Zn2SnO4 in P4122, Au on Zn's site, on the 4c site with 4 O neighbours at a mean 1.99 Å | DD-RSH-CAM (remark: spin-orbit coupling matters here, and is left out; less sure for a partly filled d or f shell; the carriers may be the host's own; a charge may not be stable; the host's gap may be too wide; this method missed its lab check) | (+1/+3) thermodynamic transition level above the valence band edge 1.64 eV | (+1/+3) thermodynamic transition level below the conduction band edge 3.14 eV
pristine (0001) facet of α-phase Al2O3, C atom (bonded to 3 H and C; one of 4 alike) of intact adsorbed Zr(NEtMe)4, coverage 0.73 per nm² | HSE06 ΔSCF on r2SCAN+rVV10 geometries (remark: not checked against measurements) | core-level C 1s binding-energy shift (relative to C bonded to 3 H and C in gaseous Zr(NEtMe)4) -0.17 eV
clean (110) surface of GaAs, reaction Ga(CH3)3(g) → Ga(CH3)2* + CH3* (dissociative adsorption; Ga(CH3)2 goes to the As atom and CH3 to the Ga atom) at two top atoms that surface each other across a trough (bare Ga and bare As), 1.35 nm² cell | HSE06-D3(BJ)//r2SCAN+rVV10 (remark: not checked against measurements) | ΔE_rxn from the separated reactants to the product -1.29 eV
low-cristobalite SiO2 (101) facet terminated by single silanols at 4.9/nm², surface O atom (bonded to H and Si, and to Al of the adsorbate; donating an H bond to O; 0.1 Å below the adsorbate-free surface's top heavy atom) beside intact adsorbed AlCl3, coverage 0.61 per nm² | r2SCAN ΔSCF on r2SCAN+rVV10 geometries (remark: its lab check passed, but had no case like this) | E_B(O 1s) (adsorbate-free surface E_vac = 0, calibrated to one experimental line) 540.01 eV | O 1s BE shift from the substrate signal 2.04 eV | initial-state O 1s chemical shift referenced to the substrate signal 1.82 eV | relaxation contribution to the O 1s chemical shift with respect to the substrate peak 0.22 eV
a 2-atom Sn cluster on monolayer WSe2, lowest form found, unreacted with the surface | PBEsol (remark: the same calculation in r2SCAN+rVV10 missed its lab check; the program warned about an electronic state) | energy released per atom on forming the adsorbed cluster from free gas-phase atoms (positive if exothermic) 1.97 eV
Si on the Ti site at the (113) twin boundary in C54 TiSi2, substituting on the most compressed Ti site, one antisite atom per 0.72 nm², with a the shortest axis and c the longest | r2SCAN (remark: not checked against measurements; the antisite atom relaxes over 1 Å off that site) | energy of the segregated solute minus that of the solute on a substitutional site in bulk TiSi2 -1.06 eV
the reaction TiCpCl2* → TiCpCl* + Cl* on N/Ti-terminated TiN(100) | optB88-vdW//rev-vdW-DF2 (remark: this method puts whole depositions too far uphill) | reaction energy at infinite separation of the adsorbed species 0.56 eV
an extra Ru atom in amorphous Si2N2O, Fermi level at mid-gap | PBEsol on r2SCAN geometries (remark: not checked against measurements; a learned potential made the glass; no lower charge was tried; the guest binds to a flaw of the glass in some cells) | q of the most stable charge state -1 e
bare Mo(110), C atom (bonded to H and 2 C, and to 2 Mo of the surface; one of 2 alike) of intact adsorbed (2,4-dimethylpentadienyl)(ethylcyclopentadienyl)ruthenium, coverage 0.89 per nm² | PBEsol ΔSCF on r2SCAN+rVV10 geometries (remark: its lab check passed, but had no case like this; partly dissociated, with a bond stretched by over 18%) | E_B(C 1s) (E_F = 0, calibrated to one experimental line) 284.40 eV
diffusion of As along the fcc Cu Σ5 (210)[001] symmetric tilt GB | r2SCAN (remark: this method missed its lab check; may depend on the cell's width) | Arrhenius activation energy for diffusion along [1-20], including any point-defect formation term 1.21 eV | minimum activation energy over directions, referenced to bulk diffusion -0.67 eV | Q_gb,min − Q_bulk + E_seg -1.37 eV
gas-phase ion-pair formation e⁻ + Si(allyl)Cl3 → SiCl3⁻ + allyl⁺ + e⁻ | PBE0-D3(BJ)//ωB97X-D3(BJ) (remark: not checked against measurements) | thermodynamic threshold energy at 0 K 8.51 eV
low-density amorphous structure of InGaZnO4 at 4.75 grams per cubic centimetre, Zn atom (bonded to 3 O; 3.60 Å from the defect) at an O vacancy holding one H (charge -1; as H on metal; the missing O was bonded to 2 In and 1 Zn; nearest metals In at 1.4 Å, In at 2.4 Å, Zn at 2.6 Å, Ga at 3.1 Å and In at 3.7 Å) | r2SCAN (remark: not checked against measurements; a learned potential made the glass; metals trap two of the electrons, and in HSE06 such forms are almost never as stable as charge +1; without the cell's charged background, about 0.2 eV higher per unit of positive charge; with the core hole its sign may differ) | initial-state ΔBE(Zn 1s) vs. the Zn mean in the defect-free film 0.12 eV | Zn 1s binding energy shift without final-state effects, relative to the same atom in the absence of the defect 0.03 eV